compound & system & functional & remark & result \\
\hline
an O vacancy in a stack of amorphous Al2O3 between TaN(001) electrodes & 1.9 Å from the electrode's outer plane at interface 1, at a site bonded to 2 Al + 1 Ta, 8.0×10¹³ per cm² & DFT-PBEsol & one site in one model; includes a wider rearrangement of the stack; not checked against measurements & formation energy at the electrode's Fermi level (against O2 molecules) 5.35 eV; energy to move this site's O to the nearer interface (negative if favourable) 0.24 eV \\
substitutional La on the Hf site in the TiN(111)/m-HfO2(001)/TiN(111) metal–insulator–metal stack & 2.7 Å from the electrode's outer plane at interface 1, at a site bonded to 6 O, 6.3×10¹³ per cm² & DFT (r2SCAN) & one site in one model; not checked against measurements & formation energy at the electrode's Fermi level (against double hcp La and hcp Hf) -0.10 eV \\
an O vacancy in a stack of monoclinic HfO2(010) between W(110) electrodes & 4.2 Å from the electrode's outer plane at interface 1, in the monoclinic HfO2, at a site bonded to 3 Hf, 9.4×10¹³ per cm² & hybrid DFT (HSE06) & one site in one model; not checked against measurements & formation energy at the electrode's Fermi level (against O2 molecules) 6.19 eV; scavenging energy to move this site's O into the electrode (negative if favourable) (between the electrode's inner atoms) 6.84 eV; energy to move this site's O to the nearer interface (negative if favourable) 1.40 eV \\
substitutional F at the O site in orthorhombic Hf0.5Zr0.5O2 between TiN(111) electrodes with an excess of 5.6 O per nm² & 2.0 Å from the electrode's outer plane at interface 1, at a site bonded to 2 Hf + 3 Ti, 6.3×10¹³ per cm² & DFT-PBEsol & one site in one model; the defect moves or rebonds away from this site; not checked against measurements & formation energy at the electrode's Fermi level (against F2 molecules and O2 molecules) 1.45 eV \\
N substituting for O in a stack of amorphous Al2O3 sandwiched between TiN(001) electrodes & 8.1 Å from the electrode's outer plane at interface 1, in the amorphous Al2O3, at a site bonded to 3 Al, 8.6×10¹³ per cm² & hybrid DFT (HSE06) & one site in one model; includes a wider rearrangement of the stack; not checked against measurements & formation energy at the electrode's Fermi level (against N2 molecules and O2 molecules) 2.40 eV \\
Mo vacancy in a stack of amorphous Al2O3 between Mo(110) electrodes with 6.2 more O per nm² & in the electrode's outer plane at interface 1, at a site bonded to 6 Mo + 3 O, 8.9×10¹³ per cm² & DFT-PBEsol & one site in one model; not checked against measurements & formation energy at the electrode's Fermi level (against bcc Mo) 1.43 eV \\
V_O in an Mo(110)/m-HfO2(010)/Mo(110) stack with 5.6 extra O atoms per nm² & 9.9 Å from the electrode's outer plane at interface 2, in the monoclinic HfO2, at a site bonded to 3 Hf, 9.4×10¹³ per cm² & LAK & one site in one model; not checked against measurements & formation energy at the electrode's Fermi level (against O2 molecules) 6.77 eV; scavenging energy to move this site's O into the electrode (negative if favourable) (between the electrode's inner atoms) 6.11 eV; energy to move this site's O to the nearer interface (negative if favourable) 2.97 eV \\
an O vacancy in a stack of amorphous HfO2 between Pt(111) electrodes & 7.5 Å from the electrode's outer plane at interface 1, in the amorphous HfO2, at a site bonded to 4 Hf, 9.9×10¹³ per cm² & hybrid DFT (HSE06) & one site in one model; the defect moves or rebonds away from this site; includes another atom's leaving its site; includes a wider rearrangement of the stack; a lone defect's would differ; run without spin; not checked against measurements & formation energy at the electrode's Fermi level (against O2 molecules) 2.33 eV; scavenging energy to move this site's O into the electrode (negative if favourable) (between the electrode's inner atoms) 3.28 eV \\
an O vacancy in a stack of monoclinic HfO2(001) between Ti3AlC(001) electrodes & 8.7 Å from the electrode's outer plane at interface 1, in the monoclinic HfO2, at a site bonded to 3 Hf, 7.5×10¹³ per cm² & LAK & one site in one model; far spins add noise; not checked against measurements & formation energy at the electrode's Fermi level (against O2 molecules) 6.78 eV; scavenging energy to move this site's O into the electrode (negative if favourable) (between the electrode's inner atoms) 2.94 eV; scavenging energy to move this site's O into the electrode (negative if favourable) (in a vacancy of C that the electrode already has) 1.62 eV; energy to move this site's O to the nearer interface (negative if favourable) 1.23 eV \\
O-substituted N site in an a-SiO2 stack with TaN(001) electrodes on both sides and 4.0 more O per square nanometre & 3.5 Å inside the electrode from interface 2, at a site bonded to 6 Ta, 8.0×10¹³ per cm² & hybrid DFT (HSE06) & one site in one model; the defect moves or rebonds away from this site; not checked against measurements & formation energy at the electrode's Fermi level (against O2 molecules and N2 molecules) -1.16 eV \\
Mg on Zr's site in a stack of monoclinic ZrO2(010) between TiN(001) electrodes with 5.5 more O per nm² & 3.2 Å from the electrode's outer plane at interface 1, in the monoclinic ZrO2, at a site bonded to 7 O, 9.2×10¹³ per cm² & hybrid DFT (HSE06) & one site in one model; a hybrid's energy for a metal is a doubtful reference; not checked against measurements & formation energy at the electrode's Fermi level (against hcp Mg and hcp Zr) 2.21 eV \\
C-for-O substitution in the TaN(001)/a-HfO2/TaN(001) stack (excess O: 4.8 nm⁻²) & 2.0 Å from the electrode's outer plane at interface 1, at a site bonded to 2 Hf + 1 Ta, 8.0×10¹³ per cm² & LAK & one site in one model; not checked against measurements & formation energy at the electrode's Fermi level (against graphite and O2 molecules) 5.94 eV \\